Computed values

HSE06 run on monoclinic HfO2 (P21/c), Lu on Hf's site next to a vacancy of O, in its lowest form at each charge (remark: not checked against measurements) finished: relaxation volume (charge 0) = 2.6 Å³
HSE06 run on zircon-type HfSiO₄, Si-site vacancy neighboring a Ti atom occupying a Hf lattice site (VSi–TiHf), most stable geometry for each charge state (remark: not checked against measurements) finished: relaxation volume (charge -3, Fermi level at the valence band top) = 7.4 Å³, relaxation volume (charge -3, Fermi level at the conduction band bottom) = -4.5 Å³
DD-r2SCAN run on rutile GeO₂, Rh atom occupying a Ge lattice site (RhGe), most stable geometry for each charge state (remark: not checked against measurements) finished: relaxation volume (charge 0) = 3.4 Å³
r²SCAN run on 3C-SiC (F-43m), Al on Si's site next to O on C's site, in its lowest form at each charge (remark: not checked against measurements) finished: relaxation volume (charge +1, Fermi level at the valence band top) = 1.1 Å³, relaxation volume (charge +1, Fermi level at the conduction band bottom) = 0.7 Å³, slope of the formation energy with tensile biaxial strain in the (001) plane (charge +1, Fermi level at the valence band top) = -22 meV/%, slope of the formation energy with tensile strain under uniaxial stress along [110] (charge +1, Fermi level at the valence band top, minimum over orientations) = -15 meV/%, slope of the formation energy with tensile strain under uniaxial stress along [110] (charge +1, Fermi level at the valence band top, maximum over orientations) = -9 meV/%
DD-r2SCAN run on zinc-blende GaAs, Sn atom occupying a Ga lattice site neighboring a C atom occupying an As lattice site (SnGa–CAs), most stable geometry for each charge state finished: relaxation volume (charge 0) = -16.2 Å³, slope of the formation energy with tensile biaxial strain in the (001) plane (charge 0) = 87 meV/%, slope of the formation energy with tensile strain under uniaxial stress along [110] (charge 0, minimum over orientations) = 39 meV/%, slope of the formation energy with tensile strain under uniaxial stress along [110] (charge 0, maximum over orientations) = 46 meV/%
DD-r2SCAN run on theta-Al₂O₃, Mg atom occupying an Al lattice site neighboring a Hf atom occupying an Al lattice site (MgAl–HfAl), most stable geometry for each charge state (remark: not checked against measurements) finished: relaxation volume (charge +1, Fermi level at the valence band top) = 17.1 Å³, relaxation volume (charge +1, Fermi level at the conduction band bottom) = 24.3 Å³
r²SCAN run on diamond (C), Si at a substitutional site neighboring Be at a substitutional site (SiC–BeC), most stable geometry for each charge state finished: relaxation volume (charge 0) = 8.9 Å³, slope of the formation energy with tensile biaxial strain in the (001) plane (charge 0) = -448 meV/%, slope of the formation energy with tensile strain under uniaxial stress along [110] (charge 0, minimum over orientations) = -345 meV/%, slope of the formation energy with tensile strain under uniaxial stress along [110] (charge 0, maximum over orientations) = -97 meV/%
r²SCAN run on monoclinic ZrO₂, Ta atom occupying a Zr lattice site neighboring a N atom occupying an O lattice site (TaZr–NO), most stable geometry for each charge state (remark: the pair may not be bound; not checked against measurements) finished: relaxation volume (charge +3, Fermi level at the valence band top) = -0.8 Å³, relaxation volume (charge +3, Fermi level at the conduction band bottom) = -0.5 Å³
r²SCAN run on trigonal intermetallic Ni₂Al₃ (P3̄m1, trigonal), S hopping between interstitial positions, resting configuration: S on an Ni site, Ni pushed out, highest-energy saddle for in-plane (001) diffusion, S bonded to 5 Ni and 4 Al, Al atoms shifted from lattice positions (remark: rough, from a coarse k-mesh) finished: relaxation volume = 7.6 Å³
DD-r2SCAN run on low quartz (SiO₂), O-site vacancy neighboring a Sn atom occupying a Si lattice site (VO–SnSi), most stable geometry for each charge state (remark: not checked against measurements) finished: relaxation volume (charge -1, Fermi level at the valence band top) = 11.5 Å³, relaxation volume (charge -1, Fermi level at the conduction band bottom) = -9.2 Å³
HSE06 run on diamond cubic Si, S at a substitutional site neighboring S at a substitutional site (SSi–SSi), most stable geometry for each charge state finished: relaxation volume (charge +2, Fermi level at the valence band top) = 1.1 Å³, relaxation volume (charge +2, Fermi level at the conduction band bottom) = -4.6 Å³, slope of the formation energy with tensile biaxial strain in the (001) plane (charge +2, Fermi level at the valence band top) = -8 meV/%, slope of the formation energy with tensile strain under uniaxial stress along [110] (charge +2, Fermi level at the valence band top, minimum over orientations) = -73 meV/%, slope of the formation energy with tensile strain under uniaxial stress along [110] (charge +2, Fermi level at the valence band top, maximum over orientations) = 65 meV/%
HSE06 run on cubic BN, B-site vacancy neighboring a Si atom occupying a B lattice site (VB–SiB), most stable geometry for each charge state (remark: not checked against measurements) finished: relaxation volume (charge -2, Fermi level at the valence band top) = 9.1 Å³, relaxation volume (charge -2, Fermi level at the conduction band bottom) = 8.0 Å³, slope of the formation energy with tensile biaxial strain in the (001) plane (charge -2, Fermi level at the valence band top, minimum over orientations) = -382 meV/%, slope of the formation energy with tensile biaxial strain in the (001) plane (charge -2, Fermi level at the valence band top, maximum over orientations) = -307 meV/%, slope of the formation energy with tensile strain under uniaxial stress along [110] (charge -2, Fermi level at the valence band top, minimum over orientations) = -215 meV/%, slope of the formation energy with tensile strain under uniaxial stress along [110] (charge -2, Fermi level at the valence band top, maximum over orientations) = -125 meV/%
HSE06 run on alpha-GaN, interstitial N neighboring a Fe atom occupying a Ga lattice site (Nᵢ–Fe_Ga), most stable geometry for each charge state (remark: not checked against measurements) finished: relaxation volume (charge -1, Fermi level at the valence band top) = 10.2 Å³, relaxation volume (charge -1, Fermi level at the conduction band bottom) = 4.1 Å³, slope of the formation energy with tensile biaxial strain in the (001) plane (charge -1, Fermi level at the valence band top) = -200 meV/%, slope of the formation energy with tensile strain under uniaxial stress along [100] (charge -1, Fermi level at the valence band top, minimum over orientations) = -103 meV/%, slope of the formation energy with tensile strain under uniaxial stress along [100] (charge -1, Fermi level at the valence band top, maximum over orientations) = -50 meV/%
r²SCAN run on zinc-blende ZnTe, Ge atom occupying a Zn lattice site (GeZn), most stable geometry for each charge state (remark: not checked against measurements) finished: relaxation volume (charge 0) = 17.6 Å³, slope of the formation energy with tensile biaxial strain in the (001) plane (charge 0) = -50 meV/%, slope of the formation energy with tensile strain under uniaxial stress along [110] (charge 0) = -25 meV/%
DD-r2SCAN run on w-AlN, Zr atom occupying an Al lattice site neighboring a Hf atom occupying an Al lattice site (ZrAl–HfAl), most stable geometry for each charge state (remark: not checked against measurements) finished: relaxation volume (charge -1, Fermi level at the valence band top) = 18.9 Å³, relaxation volume (charge -1, Fermi level at the conduction band bottom) = 11.9 Å³, slope of the formation energy with tensile biaxial strain in the (001) plane (charge -1, Fermi level at the valence band top) = -682 meV/%, slope of the formation energy with tensile strain under uniaxial stress along [100] (charge -1, Fermi level at the valence band top, minimum over orientations) = -272 meV/%, slope of the formation energy with tensile strain under uniaxial stress along [100] (charge -1, Fermi level at the valence band top, maximum over orientations) = -228 meV/%
r²SCAN run on MoN (Pnma), B migration by the interstitial mechanism, at rest B takes a site of N and pushes that atom out, at the highest saddle for diffusion within the (100) plane, B next to 1 N, host N displaced off the lattice sites (remark: rough, from a coarse k-mesh) finished: relaxation volume = 10.5 Å³